{"formula": "Hf2ZrN4", "sg": "Cmcm", "xc": "TASK", "calculated band gap [eV]": 0.56}
{"formula": "Ta8WN15", "sg": "C2/m", "case": "no spin", "xc": "r2SCAN", "E_form [eV/atom]": -1.16}
{"formula": "KNi5Ge3", "sg": "P4/mmm", "xc": "r2SCAN", "V/N [A^3/atom]": 15.8}
{"formula": "Zr2As", "sg": "Pnnm", "case": "non-spin-polarized", "xc": "r²SCAN+rVV10", "E_form [eV/atom]": -1.07}
{"formula": "CsHf2Ir8Sb2", "sg": "P4/mmm", "xc": "r2SCAN", "net spin moment [Bohr magnetons per atom]": 0.00}
{"formula": "LiNd3SiS7", "sg": "P63", "xc": "r2SCAN", "remark": "4f moments left out", "net spin moment [Bohr magnetons per atom]": 0.00}
{"formula": "LaPt4In", "sg": "F-43m", "xc": "r2SCAN", "shear modulus μ [GPa]": 50, "Young's modulus E [GPa]": 137}
{"formula": "Ga2Cr11S16", "sg": "C2/m", "xc": "r2SCAN", "E_form [eV/atom]": -0.93}